Computed values

| Formula | System | Theory | Remark | C_Q(⁷¹Ga) [MHz] | η (EFG) |
|---|---|---|---|---|---|
| amorphous Ga-Zn mixed oxide with a molar Ga-to-Zn ratio of 5:1 | Ga atom (bonded to 4 O; 1.99 Å from the defect) at an O vacancy (charge 0; the missing O was bonded to 3 Ga; nearest metals Ga at 1.5 Å, Ga at 1.5 Å, Ga at 2.0 Å, Ga at 3.2 Å and Zn at 3.3 Å) | DFT-r2SCAN | such values missed their lab check; a learned potential made the glass | 26.0 | 0.71 |
| amorphous In-Ga mixed oxide with a molar In-to-Ga ratio of 1:5 | Ga atom (with a share of the trapped electrons; neighbours O at 1.84, 1.91 and 1.97 Å; nearest metal Ga at 2.43 Å; 1.39 Å from the defect) at an O vacancy with one H 2.9 Å away (charge -1; as H on metal; the missing O was bonded to 4 Ga; the metals nearest to the vacant site are Ga at 1.4 Å, Ga at 1.5 Å, Ga at 2.4 Å, Ga at 3.5 Å and Ga at 3.8 Å) | LAK on r²SCAN geometries | such values missed their lab check; a learned potential made the glass; metals trap two of the electrons, and in HSE06 such forms are almost never as stable as charge +1; the sign means little, as η is near 1 | -25.5 | 0.88 |